First-principles data

Q: What does transition-state theory on HSE06-D3(BJ)//r2SCAN+rVV10 give for the reaction O-H* + SiH3Me → O-SiH2Me* + H2 (SiH3Me = methylsilane) on methylated a-SiO2 representing SiOCH, with surface densities of 2.8 nm⁻² for Si-CH3 and 1.4 nm⁻² for OH (1.45 nm² periodic slab, gas held at 10 Pa) (remark: r2SCAN+rVV10 missed its lab check on sticking probabilities; one patch of a glass that a learned potential made; the slab may have a lower form)?
A: The log10 of the net rate per site in s⁻¹ at 150 °C, ignoring competing reactions is -13.1, the log10 of the net rate per site in s⁻¹ at 250 °C, ignoring competing reactions is -10.5, the log10 of the net rate per site in s⁻¹ at 350 °C, ignoring competing reactions is -8.7 and the log10 of the net rate per site in s⁻¹ at 450 °C, ignoring competing reactions is -7.3.